First-principles data

[r2SCAN] W impurity at the Sigma 11 (113) symmetric tilt boundary about [1-10] in fcc Rh, solute concentration at the boundary of 1 atom/0.84 nm² (remark: not checked against measurements): E(solute at its most stable site on either fracture surface) − E(solute on a substitutional site in bulk Rh) = -0.08 eV
[r2SCAN] interfacial Ru in the Rh(111)/Ti-TiN(111) coincidence interface (Ti-terminated TiN), solute coverage 1 atom per 1.00 nm², 16:13 coincidence cell, 13.9° rotation, TiN strained -0.4% and -0.4% (remark: not checked against measurements; an idealized interface, with no sites tried inside the TiN; the conductor would break within itself first): E_seg,FS (solute, bulk Rh substitutional site to TiN fracture surface, negative if bound) = 0.22 eV
[r2SCAN] Cl at the coincidence interface of Rh(111) with bcc Ta(110), one solute atom per 0.75 nm², matched at 6:5 surface cells, rotated by 19.5°, Ta strained by -0.4% and -2.4% (remark: not checked against measurements; an idealized interface, with no sites tried inside the Ta; the host has moments that may be an artifact; the conductor would break within itself first): FS segregation energy on the Ta side of the fracture (reference: substitutional solute in bulk Rh, negative = bound) = -6.20 eV
[r2SCAN] Mn at the coherent interface of Rh(111) with Ru(0001), one solute atom per 0.75 nm², matched at 1:1 surface cells, rotated by 0°, Ru strained by -0.6% and -0.6% (remark: not checked against measurements; an idealized interface, with no sites tried inside the Ru; the host has moments that may be an artifact; the conductor would break within itself first): FS segregation energy on the Ru side of the fracture (reference: substitutional solute in bulk Rh, negative = bound) = 0.74 eV
[r²SCAN+rVV10] Si solute at the Rh(111)∥BLG coincidence-lattice interface, area per solute 0.81 nm², commensurate at 13:16 surface cells, twist angle of 13.9°, in-plane strains of -1.6% and -1.6% in the graphene (remark: not checked against measurements; an idealized interface, with no sites tried inside the graphene; the host has moments that may be an artifact): free-surface segregation energy from a substitutional site in bulk Rh (negative if bound) (solute on the graphene fracture surface) = 5.66 eV
[r2SCAN] copper at the coincidence-lattice interface of rhodium (111) with the tantalum-terminated (0001) face of WC-type TaN, solute coverage 1 atom per 1.00 nm², 16:13 coincidence cell, 13.9° rotation, TaN strained 1.5% and 1.5% (remark: not checked against measurements; an idealized interface, with no sites tried inside the TaN; the host has moments that may be an artifact; the conductor would break within itself first): E_seg,FS (solute, bulk Rh substitutional site to TaN fracture surface, negative if bound) = -0.45 eV
[r2SCAN] Mg segregant at the Al-terminated Rh(111)/α-Al2O3(0001) coincidence interface, solute coverage 1 atom per 0.75 nm², 3:1 coincidence cell, 30° rotation, Al2O3 strained -2.2% and -2.2% (remark: not checked against measurements; an idealized interface, with no sites tried inside the Al2O3; the cell's two interfaces act on each other across the thin layer; a lower structure may exist; a lower, rearranged form isn't counted; the host has moments that may be an artifact): ΔE_seg (free surface) for a solute moving from a bulk Rh substitutional site onto the Rh fracture surface, negative if bound = -0.66 eV
[r2SCAN] Mo at the Rh(111)/α-quartz SiO2(0001) coincidence interface with O-terminated SiO2, solute coverage 1 atom per 0.81 nm², 13:4 coincidence cell, 13.9° rotation, SiO2 strained -1.5% and -1.5% (remark: not checked against measurements; an idealized interface, with no sites tried inside the SiO2; the host has moments that may be an artifact; the fracture surfaces are metastable; the bare oxygen-rich face may have a lower form): ΔE_seg (free surface) for a solute moving from a bulk Rh substitutional site onto the Rh fracture surface, negative if bound = -0.11 eV
[r2SCAN] Rh(111)/Si-terminated 3C-SiC(111) coincidence interface containing S, solute coverage 1 atom per 0.75 nm², 4:3 coincidence cell, 30° rotation, SiC strained 0.7% and 0.7% (remark: not checked against measurements; an idealized interface, with no sites tried inside the SiC; the conductor would break within itself first; includes a transfer of charge that parted faces wouldn't have): E_seg,FS (solute, bulk Rh substitutional site to SiC fracture surface, negative if bound) = -3.45 eV
[r2SCAN] F at the coincidence interface of Rh(111) with Ti(0001), one solute atom per 1.00 nm², matched at 16:13 surface cells, rotated by 13.9°, Ti strained by 1.6% and 1.6% (remark: not checked against measurements; an idealized interface, with no sites tried inside the Ti; a lower structure may exist; the conductor would break within itself first): ΔE_seg (free surface) for a solute moving from a bulk Rh substitutional site onto the Rh fracture surface, negative if bound = -3.73 eV